Calculated properties

We ran r2SCAN + SOC on the sodium magnesium indium chloride NaMg2In2Cl7 [No. 12] and found that its spin splitting of the valence band is 0.00 meV, its coefficient α of the SOC-induced valence-band spin splitting is 0.00 eV Å, its CB spin splitting is 0.00 meV and its spin-splitting parameter α of the conduction band is 0.00 eV Å. When C8H10ClN3O [No. 2] is calculated with r2SCAN + SOC, the spin splitting of the valence band is 0.00 meV, the coefficient α of the SOC-induced valence-band spin splitting is 0.00 eV Å, the CB spin splitting is 0.00 meV and the spin-splitting parameter α of the conduction band is 0.00 eV Å. When NH4Sc(NH3)F4 [No. 5] is calculated with r2SCAN + SOC, the spin splitting of the valence band is 0.00 meV and the CB spin splitting is 0.00 meV. We ran r2SCAN + SOC on La(H2PO2)3·H2O [No. 2] and found that its spin splitting of the valence band is 0.00 meV, its coefficient α of the SOC-induced valence-band spin splitting is 0.00 eV Å, its CB spin splitting is 0.00 meV and its spin-splitting parameter α of the conduction band is 0.00 eV Å. When α-ZrNI [No. 59] is calculated with r2SCAN + SOC, the spin splitting of the valence band is 0.00 meV, the coefficient α of the SOC-induced valence-band spin splitting is 0.00 eV Å, the CB spin splitting is 0.00 meV and the spin-splitting parameter α of the conduction band is 0.00 eV Å. We ran r2SCAN + SOC on the rubidium barium vanadium sulfide RbBaVS4 [No. 11] and found that its spin splitting of the valence band is 0.00 meV, its coefficient α of the SOC-induced valence-band spin splitting is 0.00 eV Å, its CB spin splitting is 0.00 meV and its spin-splitting parameter α of the conduction band is 0.00 eV Å. We ran r2SCAN + SOC on C15H19NO2 [P-1] and found that its spin splitting of the valence band is 0.00 meV, its coefficient α of the SOC-induced valence-band spin splitting is 0.00 eV Å, its CB spin splitting is 0.00 meV and its spin-splitting parameter α of the conduction band is 0.00 eV Å. We ran r2SCAN + SOC on Al5C3N [No. 186] and found that its spin splitting of the valence band is 0.00 meV and its CB spin splitting is 0.00 meV. We ran r2SCAN + SOC on RbKNa2Se2 [P4mm] and found that its spin splitting of the valence band is 0.00 meV and its CB spin splitting is 0.00 meV. We ran r2SCAN + SOC on the zinc zirconium niobium oxide ZnZrNb2O8 [No. 3] and found that its spin splitting of the valence band is 2 meV, its CB spin splitting is 6 meV and its spin-splitting parameter α of the conduction band is 0.05 eV Å. When the copper technetium oxide CuTcO4 [No. 63] is calculated with r2SCAN + SOC, the spin splitting of the valence band is 0.00 meV, the coefficient α of the SOC-induced valence-band spin splitting is 0.00 eV Å, the CB spin splitting is 0.00 meV and the spin-splitting parameter α of the conduction band is 0.00 eV Å. We ran r2SCAN + SOC on the beryllium indium sulfide BeIn2S4 [No. 121] and found that its spin splitting of the valence band is 0.00 meV and its CB spin splitting is 0.00 meV.